Cd1 Cu2 S1 Se2 Si1 Te1 (No. 8)
functional: PET-OMat-S (machine-learned potential)
cell volume per atom: 23.4 Å^3/atom

ordered Rb0.5K2.5P (No. 156), +1.5% biaxial strain parallel to (0001), zero out-of-plane strain
functional: HSE06
average nearest-neighbor distance ⟨dNN⟩: 3.346 angstrom
distance from potassium to the closest atom in its first coordination shell: 3.292 angstrom
longest center-to-vertex distance in the K coordination polyhedron: 3.798 angstrom